Ti4IrC2 [Cmcm] / DFT-r2SCAN / reflectance (450 nm) 49 % / reflectance (550 nm) 49 % / reflectance (633 nm) 52 % / reflectance (650 nm) 53 %
ordered Hf<sub>0.5</sub>Ti<sub>1.5</sub>N [P-3m1, trigonal] / DFT-r2SCAN / reflectance (450 nm) 44 % / reflectance (550 nm) 48 % / reflectance (633 nm) 49 % / reflectance (650 nm) 49 %
Mg<sub>2</sub>Ni<sub>7</sub>Al<sub>12</sub> [P-6, hexagonal] / DFT-r2SCAN / reflectance (450 nm) 52 % / reflectance (550 nm) 52 % / reflectance (633 nm) 57 % / reflectance (650 nm) 58 %
Cu<sub>6</sub>Al<sub>5</sub> [Cmmm, orthorhombic] / DFT-r2SCAN / reflectance (450 nm) 69 % / reflectance (550 nm) 69 % / reflectance (633 nm) 63 % / reflectance (650 nm) 61 %
AgAu<sub>6</sub>Ga<sub>2</sub> [Amm2, orthorhombic] / DFT-r2SCAN / reflectance (450 nm) 65 % / reflectance (550 nm) 73 % / reflectance (633 nm) 76 % / reflectance (650 nm) 76 %
Nb<sub>6</sub>Mo<sub>5</sub>Ir [Immm, orthorhombic] / DFT-r2SCAN / reflectance (450 nm) 56 % / reflectance (550 nm) 60 % / reflectance (633 nm) 65 % / reflectance (650 nm) 65 %
Au<sub>2</sub>Be [I4/mmm, tetragonal] / DFT-r2SCAN / reflectance (450 nm) 58 % / reflectance (550 nm) 84 % / reflectance (633 nm) 89 % / reflectance (650 nm) 90 %
Pd<sub>4</sub>SnSb<sub>12</sub> [Im-3, cubic] / r²SCAN+rVV10 / reflectance (450 nm) 62 % / reflectance (550 nm) 61 % / reflectance (633 nm) 60 % / reflectance (650 nm) 60 %
Zr<sub>4</sub>AlSn [I422, tetragonal] / DFT-r2SCAN / reflectance (450 nm) 51 % / reflectance (550 nm) 50 % / reflectance (633 nm) 50 % / reflectance (650 nm) 50 %
InNb6S8 [P-3] / DFT-r2SCAN / reflectance (450 nm) 41 % / reflectance (550 nm) 46 % / reflectance (633 nm) 43 % / reflectance (650 nm) 44 %
Sc<sub>6</sub>SiP<sub>2</sub>Te<sub>3</sub> [C2/m, monoclinic] / DFT-r2SCAN / reflectance (450 nm) 35 % / reflectance (550 nm) 35 % / reflectance (633 nm) 39 % / reflectance (650 nm) 40 %
Ca<sub>3</sub>Pd<sub>2</sub>Au<sub>2</sub>Ge<sub>4</sub> [Immm, orthorhombic] / DFT-r2SCAN / reflectance (450 nm) 42 % / reflectance (550 nm) 47 % / reflectance (633 nm) 47 % / reflectance (650 nm) 48 %